We ran transition-state theory on optB88-vdW//r2SCAN+rVV10 on the reaction O-H* + ZrCl4 → O-ZrCl3* + HCl on amorphous SiO2 with 4.1 OH per nm² (1.45 nm² cell, gas at 10 Pa) (remark: r2SCAN+rVV10 missed its lab check on sticking probabilities; one patch of a glass that a learned potential made; the slab has a lower form) and found that its log10 of the net rate per site in s⁻¹, ignoring competing reactions (150 °C) is 4.2, its log10 of the net rate per site in s⁻¹, ignoring competing reactions (250 °C) is 4.2, its log10 of the net rate per site in s⁻¹, ignoring competing reactions (350 °C) is 4.1 and its log10 of the net rate per site in s⁻¹, ignoring competing reactions (450 °C) is 3.8.